When As2S3 (phase not stated) is measured, the optical gap is 2.5 eV (single crystal, 298 K, approximate one-photon absorption edge). We ran G0W0 with spin-orbit coupling on anorpiment (arsenic(III) sulfide) and found that its calculated band-gap energy is 2.98 eV.
When tetragonal Cu₃Be₂B₃Te₈ in P4̄ is calculated with r²SCAN+rVV10, the calculated band-gap energy is 1.20 eV.
We ran HSE06 on full-Heusler Fe₂NbAl in Fm3̄m and found that its calculated band-gap energy is 1.18 eV.
Experiment gives PtAs2 (Pa-3) a band gap of 0.5 eV (ceramic, thermal gap, approximate, resistivity vs temperature). We ran HSE06 on sperrylite (platinum diarsenide) and found that its calculated band-gap energy is 0.62 eV.
When cubic Bi₃Al₅O₁₂ in Ia3̄d is calculated with HSE06, the calculated band-gap energy is 4.36 eV.
When TlNi15AlSi7O32 in Cm is calculated with r²SCAN+U, the calculated band-gap energy is 2.77 eV.
We ran HSE06 on orthorhombic Nb₂WO₈ in Pmmn and found that its calculated band-gap energy is 3.13 eV.
When hexagonal Zr₆MnBi₂ in P6̄2m is calculated with r²SCAN, the calculated band-gap energy is 0.00 eV.
We ran HSE06 on rhombohedral Y₂AlCr₂F₁₅ in R3̄c and found that its calculated band-gap energy is 5.84 eV.
When orthorhombic Ba₂CdSnO₅ in Ima2 is calculated with r²SCAN, the calculated band-gap energy is 1.36 eV.
We ran PBEsol on cubic Ti₁₆Ru₁₅Sb in Fm3̄m and found that its calculated band-gap energy is 0.00 eV.
We ran HSE06 on monoclinic Gd₂MgNiO₆ in P2₁/c and found that its calculated band-gap energy is 2.99 eV.